| Crystal | Symmetry | Case | Functional | Result |
|---|---|---|---|---|
| hexagonal MoSiC₂ | P6₃mc, No. 186 | P = 6 GPa | PBE | N(EF) 0.327 states/eV per atom |
| orthorhombic TiNb | Cmmm, No. 65 | - | LDA (VWN) | N(EF) 1.759 states/eV per atom; ⟨vF⟩ 3.503 10⁵ m/s |
| BaSiO2S | P4/mmm | at 10 GPa | PBE | N(EF) 0.086 states/eV per atom |
| trigonal Cd₃S₂Se | P-3m1, No. 164 | +1.5% equibiaxial strain in (10-10), other strain components zero | PBEsol | N(EF) 0.115 states/eV per atom; energy relative to the unstrained structure 5.029 meV atom⁻¹; average in-plane stress (tensile positive) 2.500 GPa |